First-principles data

cation-codoped polar orthorhombic Hf₀.₅Zr₀.₅O₂ containing Ca (6.25% of cation sites) and Ta (12.5% of cation sites), cell relaxed to zero stress, single Hf₁₃Zr₁₃Ta₄Ca₂O₆₄ SQS, all units switched together via the tetragonal structure by r2SCAN+rVV10 (remark: the tetragonal structure is distorted) -> mean anion shift relative to the cation sublattice 0.569 angstrom, path-averaged Z* per anion -1.95 e
polar Pca2₁ phase of Hf₀.₅Zr₀.₅O₂ with 3.12 cat.% Mg and compensating vacancies on 1.56% of O sites, (001) epitaxial film, biaxial strain of +1%, alloy modelled by one Zr₁₆Hf₁₅MgO₆₃ SQS, spatially uniform switching where the spacer layers turn polar and the polar layers turn into spacers by r2SCAN+rVV10 -> mean anion shift relative to the cation sublattice 0.528 angstrom, path-averaged Z* per anion -1.92 e
polar orthorhombic (Pca21) ZrO2 with Zn on 3.12% of the cation sites and compensating vacancies on 1.56% of the O sites, (111) film at -2% biaxial strain, one quasi-random Zr31ZnO63 cell, uniform polarization reversal with the polar and spacer layers swapping roles by r2SCAN+rVV10 -> mean anion shift relative to the cation sublattice 0.577 angstrom, path-averaged Z* per anion -1.97 e